First-principles data

ZnIn2SnN4 in #6, on the lattice of ZnGa2SnN4 by HISS -> calculated direct band gap 1.900 eV
CdCu2O3 in #59 by DFT-LDA -> DOS near EF (about ±0.4 eV) 0.293 states/eV per atom
C6Br6 in #14, +0.75% biaxial strain in the (100) plane by rVV10 -> harmonic average of the effective mass of holes over crystal directions 1.901 m0
Sn3Hg3S2Te4 in #6 by MS-PBEl -> calculated electronic band gap 0.00 eV
ordered CdSe0.5Te0.5 in #115 by r2SCAN+SOC -> harmonic average of the effective mass of holes over crystal directions 0.169 m0
Ca3MgZn2N2P2 in #6 by PET-OMat-S (machine-learned potential) -> arithmetic mean of the Voigt and Reuss shear moduli 24.16 GPa, aggregate Young's modulus Y (VRH) 63.98 GPa, Poisson's ratio (Hill) 0.324, polycrystalline P-wave velocity 5.232 km/s, shear sound speed (polycrystalline) 2.671 km/s, Debye temperature from elastic constants 340.6 K
Si6C5Sn in P3m1, at 0.5 GPa by r2SCAN+rVV10 -> a-axis lattice constant 2.934 Å, cell length c 20.31 Å, theoretical density 3.809 g/cm^3, nearest-neighbor distance averaged over all atoms 1.915 Å, shortest Sn–X distance (X in the first shell) 2.696 Å, distance from Sn to its farthest first-shell neighbor 2.934 Å
TaCrNb2C4 in C2/m by DFT (PBEsol) -> heat of formation -0.42 eV per atom
CdPb4S3Se2 in #139 by r2SCAN meta-GGA -> heat of formation -0.67 eV per atom
SnTeS4 in #2, +1% biaxial strain in the (100) plane, other dimensions held by evGW@r2SCAN -> calculated direct band gap 1.814 eV
monoclinic Ga2S3, +2.25% shear strain between [001] and [010] by TASK -> calculated direct band gap 3.206 eV; vs experiment: unstrained Ga2S3 (Cc): band gap = 3.2 eV
CrS in #194 by DFT-LDA (remark: not the ground state; doubtful: it relaxed to a cell whose proportions differ from the given one's by over 8%) -> heat of formation -0.62 eV per atom; vs experiment: CrS (phase not stated): formation enthalpy = -37.2 kcal/mol (298 K)